Within RPBE, Na at the Σ5 (310)[001] symmetric tilt grain boundary in bcc Mo (one solute atom per 0.78 nm²) (remark: the same calculation in r2SCAN missed its lab check) is found to have a segregation energy at the most stable site, relative to a substitutional site in bulk Mo (negative = favorable segregation) of -0.62 eV.